DFT results

compound	space group	case	method	remark	result
monoclinic ZrO2	P21/c	Al on Zr's site next to Ta on Zr's site, in its lowest form at each charge	HSE	the supercell may bias an open shell's anisotropy; its two charges lie on unlike sites or axes; not checked against measurements	transition level above the valence band top at a hydrostatic volume change of -1.5% (0/-1) 4.885 eV; transition level above the valence band top at a hydrostatic volume change of +1.5% (0/-1) 4.820 eV; transition level above the valence band top at -2% biaxial strain in the (001) plane (0/-1) 4.979 eV; transition level above the valence band top at +2% biaxial strain in the (001) plane (0/-1) 4.786 eV; transition level above the valence band top at -1% strain under uniaxial stress along [100] (0/-1) 4.895 eV; transition level above the valence band top at +1% strain under uniaxial stress along [100] (0/-1) 4.793 eV
θ-alumina	C2/m	(H_i + Hf_Al) complex, most stable geometry for each charge state	HSE	the pair may not be bound; not checked against measurements	transition level above the valence band top at a hydrostatic volume change of -1.5% (+2/0) 3.427 eV; transition level above the valence band top at a hydrostatic volume change of +1.5% (+2/0) 3.440 eV; transition level above the valence band top at -2% biaxial strain in the (001) plane (+2/0) 3.486 eV; transition level above the valence band top at +2% biaxial strain in the (001) plane (+2/0) 3.407 eV; transition level above the valence band top at -1% strain under uniaxial stress along [100] (+2/0) 3.449 eV; transition level above the valence band top at +1% strain under uniaxial stress along [100] (+2/0) 3.420 eV